Calculated properties

solid B3N3H12 (SMILES [BH2-]1[NH2+][BH2-][NH2+][BH2-][NH2+]1), molecular crystal, space group Pbcm, 4 formula units per primitive cell by rev-vdW-DF2 (remark: this method missed its lab check on differences between like compounds) => ZPE(gas) − ZPE(crystal) -4.5 kJ/mol
sublimation Zn2(C5Me5)2(s) → Zn2(C5Me5)2(g), molecular crystal, SG P-1, 2 f.u./primitive cell by rev-vdW-DF2 (remark: this method missed its lab check on differences between like compounds) => ZPE(gas) − ZPE(crystal) -3.6 kJ/mol
Ru(C6H4F3S)(C5H5) (solid), molecular crystal, SG P-1, 2 f.u./primitive cell by rev-vdW-DF2 (remark: this method missed its lab check on differences between like compounds) => ZPE(gas) − ZPE(crystal) -3.2 kJ/mol
sublimation 1/2 Sb2Cl10(s) → Cl5Sb(g) (SMILES [Cl][Sb-]1([Cl])([Cl])([Cl])[Cl+][Sb-]([Cl])([Cl])([Cl])([Cl])[Cl+]1), molecular crystal, SG P21/c, 4 f.u./primitive cell by rev-vdW-DF2 (remark: this method missed its lab check on differences between like compounds) => ZPE(gas) − ZPE(crystal) -2.3 kJ/mol